{"formula": "Rb₂MgIBr₃", "sg": "#71", "xc": "r2SCAN+rVV10", "distance between the nearest magnesium and bromine atoms [Å]": 2.65, "distance between the nearest magnesium and iodine atoms [Å]": 2.84, "distance between the nearest rubidium and bromine atoms [Å]": 3.35}
{"formula": "RbNa₂NpCl₆", "sg": "#146", "xc": "r2SCAN+rVV10", "distance between the nearest sodium and chlorine atoms [Å]": 2.72, "distance between the nearest neptunium and chlorine atoms [Å]": 2.76, "distance between the nearest rubidium and chlorine atoms [Å]": 3.17}